First-principles data

[r²SCAN+rVV10] beta-As2Te3 (space group R-3m, rhombohedral), (0001) slab, Te termination above As, from the bulk band edges: ionization potential = 4.78 eV
[r2SCAN meta-GGA] CaAgGe2O6 (space group C2/c, monoclinic), (010) slab, 2 O termination above Ag, from the bulk band edges: ionization potential = 6.63 eV
[HSE06 hybrid DFT] HoBi2O4Cl (space group P4/mmm, tetragonal), (102) slab, O termination above O and Bi, from the bulk band edges (remark: 4f levels left out): ionization potential = 6.43 eV
[HSE06 hybrid DFT] Ti3SnO8 (space group Immm, orthorhombic), (011) slab, 2 O termination above 2 Ti, from the bulk band edges: ionization potential = 8.59 eV